{"compound": "Sr2MgAs2", "space_group": "Cmc21", "system": "Al on Mg's site, in the growth that favours it most", "method": "r2SCAN+rVV10 with HSE06 band edges", "defect formation energy at the valence band maximum (q = +1) [eV]": -0.72, "defect formation energy at the valence band maximum (q = 0) [eV]": 1.10, "defect formation energy at the valence band maximum (q = -1) [eV]": 3.18}
{"compound": "ordered W0.5Mo0.5S2", "space_group": "#187", "system": "small electron polaron", "method": "r2SCAN+rVV10", "remark": "no self-trapped carrier was found", "EST [eV]": 0.00}
{"compound": "ordered MgBr0.5Cl1.5", "space_group": "#166", "system": "missing Mg atom, 3a position (0, 0, 0), optimal growth conditions for forming this defect", "method": "r2SCAN+rVV10 with HSE06 band edges", "E_form (EF at midgap) [eV]": 1.78}
{"compound": "Nb4Sr5O15", "space_group": "#165", "system": "(0001)-oriented surface, Sr-terminated, with 3 O beneath", "method": "r²SCAN", "out-of-plane displacement of outer strontium atoms (positive away from the slab centre) [Å]": -0.39}
{"compound": "La(H2PO2)3", "space_group": "P-1", "system": "(001) surface, ending in O over H2P and H", "method": "r²SCAN", "surface energy γ [J/m^2]": 0.29}
{"compound": "Ba2Si", "space_group": "Pnma", "system": "self-trapped electron", "method": "r²SCAN", "remark": "no self-trapped carrier was found", "EST [eV]": 0.00}
{"compound": "YScSe3", "space_group": "C2/m", "system": "Mg on Sc's site, site 2d at 0 0.5 0.5, in the growth that favours it most", "method": "r2SCAN+rVV10 with HSE06 band edges", "E_form (EF at midgap) [eV]": 0.21}
{"compound": "EuCo2Al9", "space_group": "P6/mmm", "system": "(10-10) surface, ending in half a plane of EuAl over 2 Al", "method": "r²SCAN", "mean in-plane tensile surface stress [N/m]": 0.4}
{"compound": "DyAsTe", "space_group": "#62", "system": "(101)-oriented surface, DyTe-terminated, with Te beneath", "method": "r²SCAN", "surface energy γ [J/m^2]": 0.68}
{"compound": "Sr2SiTe2S2", "space_group": "#11", "system": "(001)-oriented surface, Sr-terminated, with Te and 2 S beneath", "method": "r2SCAN+rVV10", "calculated surface bandgap Eg [eV]": 1.32}
{"compound": "OsTlO3", "space_group": "#148", "method": "r2SCAN+rVV10", "E_hull [meV per atom]": 50, "energy of cohesion [eV per atom]": 4.94, "density [g/cm3]": 9.04, "SOC-corrected formation energy [eV per atom]": -1.020}
{"compound": "Na2BaMgP2O8", "space_group": "#147", "system": "(0001)-oriented surface, terminated by half a layer of Ba, with O beneath", "method": "r²SCAN", "surface energy γ [J/m^2]": 0.77}